First-principles data

crystal	symmetry	theory	volume [A^3/atom]
tetragonal Pd2Be	I4/mmm	r²SCAN	12.4